monoclinic hafnium(IV) oxide, vacancy–Nb complex (VO–NbHf), charge -3, spin 1, on the O site with 3 Hf at a mean 2.08 Å, about C1 symmetry, nucleus: Nb with 4 O at 2.10 to 2.24 Å and 1 Hf at 2.78 Å, part of the defect and with the most spin; PBEsol on HSE06 geometries (remark: not checked against measurements; the ground state is unsure); eQV_zz/h of the ⁹³Nb nucleus -66.1 MHz